{"compound": "Sr3PbZr4Se12", "space_group": "Pm, monoclinic", "method": "SevenNet-l3i5 (machine-learned potential)", "remark": "doubtful: the cell and its end members may not have kept one structure", "energy of mixing from SrZrSe3 and PbZrSe3 in the Pnma structure [meV/atom]": 7.845}